Sc at the Mo Σ3 (111) symmetric tilt GB with [1-10] tilt axis (bcc), substituting for Mo 1.9 Å from the boundary plane, one solute atom per 0.69 nm² by DFT (r2SCAN) (remark: this method missed its lab check) -> energy of the segregated solute minus that of the solute on a substitutional site in bulk Mo -0.43 eV